First-principles data

Task: estimate the HSE06@PBE result for the (100) surface of Mg2Cd2HgTeSe4 [C2] (19.4 Å film) (remark: doubtful: the cells may differ in a second way, such as a distortion that only some of them made, so their differences needn't come from the stated change).
Answer: electron affinity 4.51 eV

Q: What does DFT-LDA give for the (110) surface of ordered chalcopyrite P2SnZn (thickness t = 5.9 Å)?
A: The electron affinity is 5.32 eV.
As measured, P2SnZn (chalcopyrite, I-42d) has an electron affinity of 4.25 eV.

Task: estimate the r2SCAN+D3(BJ) result for a 2D slab of trigonal HgPbTe2 [P3m1] (3-layer) (remark: doubtful: the k-mesh, or the interpolation on it, may be too coarse).
Answer: electron affinity 4.87 eV

Task: estimate the SCAN result for the (100) surface of In4GaAs5 [Imm2] (4.3 Å film).
Answer: electron affinity 3.64 eV

Q: What does HSE06@PBE give for a 2D slab of monoclinic BiS3Sb [Cm] (2-layer) (remark: doubtful)?
A: The electron affinity is 4.70 eV.

Task: estimate the rev-vdW-DF2 result for a 2D slab of 1T-PtSe2 (1L nanosheet).
Answer: electron affinity 4.43 eV

Task: estimate the DFT (PBEsol) result for the (010) surface of orthorhombic AlGaInP3 [Imm2] (thickness t = 8.0 Å).
Answer: electron affinity 4.20 eV

Q: What does r2SCAN+rVV10 give for the (100) surface of rutile-type O2Si (thickness t = 6.3 Å)?
A: The electron affinity is 3.80 eV.
Experiment gives O2Si (amorphous) an electron affinity of 0.9 eV (298 K).

Task: estimate the r2SCAN+rVV10 result for a 2D slab of monoclinic Ge2P3Si [Cm] (1L nanosheet).
Answer: electron affinity 3.90 eV

Q: What does DFT (PBE) give for the (11-20) surface of trigonal AlGa2P3 [P3m1] (thickness t = 7.7 Å)?
A: The electron affinity is 4.24 eV.

Task: estimate the DFT (PBEsol) result for the (110) surface of chalcopyrite As2CdGe (thickness t = 4.2 Å).
Answer: electron affinity 4.39 eV

Task: estimate the DFT (PBE) result for the (11-20) surface of rhombohedral ordered Sn0.5Ge0.5 [R-3m] (H-passivated thin film, t = 4.4 Å).
Answer: electron affinity 3.61 eV

Task: estimate the DFT (PBEsol) result for the (100) surface of ferroelectric orthorhombic O2Zr (thickness t = 5.3 Å).
Answer: electron affinity 3.63 eV
Experimentally, O2Zr (phase not stated) has an electron affinity of 2.4 eV.

Q: What does DFT (r2SCAN) give for the (110) surface of chalcopyrite CuInSe2 [I-42d] (thickness t = 4.1 Å)?
A: The electron affinity is 3.89 eV.
In the lab, CuInSe2 (I-42d) shows an electron affinity of 4.58 eV.

Task: estimate the DFT (PBEsol) result for the (110) surface of cubic diamond (C) (H-passivated thin film, t = 6.3 Å).
Answer: electron affinity 1.03 eV

Task: estimate the PBE+D3(BJ) result for the (001) surface of SrMgO2 [Pnma] (5.4 Å film).
Answer: electron affinity 2.80 eV